Compound & Space group & Method & Polycrystalline shear wave velocity [km s⁻¹] & Debye temperature from elastic wave velocities [K] \\
\hline
Sc$_{8}$AlGaN$_{10}$ & P$\bar{1}$ & SevenNet-0 (machine-learned potential) & 4.928 & 734.2 \\
TiAl3O6 & R3 & MACE-MPA-0 (machine-learned potential) & 5.218 & 826.9 \\
Ca$_{2}$Al$_{7}$GaO$_{14}$ & P1 & PBE & 3.819 & 542.8 \\
Nb$_{6}$AlIr & Pm$\bar{3}$ & PET-OMat-S (machine-learned potential) & 2.911 & 373.2 \\
ZnCdAl4O8 & F-43m & PBEsol & 4.054 & 626.1 \\
SnSi$_{2}$N$_{4}$ & Pm & PBEsol & 3.997 & 579.3 \\
SnPbSi$_{2}$Ge$_{4}$ & I$\bar{4}$ & PET-OMAD-S (machine-learned potential) & 2.264 & 256.8 \\
Zn$_{2}$Sc$_{3}$GaO$_{8}$ & R$\bar{3}$m & MACE-MPA-0+D3(BJ) (machine-learned potential) & 3.905 & 573.4 \\
Ag$_{2}$In$_{2}$Se$_{3}$S & C2 & SevenNet-0 (machine-learned potential) & 1.454 & 160.8 \\
Cd6SeSTe4 & P3 & Stillinger-Weber (force field) & 2.029 & 213.8 \\
Cd$_{3}$PbS$_{2}$Se$_{2}$ & I4/mmm & PBEsol & 2.122 & 249.9 \\
MgZnGe$_{4}$O$_{10}$ & Amm2 & rigid-ion Morse (force field) & 4.107 & 619.5 \\